Computed values

Task: estimate the LAK result for orthorhombic BaTa2O6 [Pbam, No. 55] (remark: doubtful: it includes the strain energy of another functional's geometry).
Answer: ΔH_f -3.39 eV per atom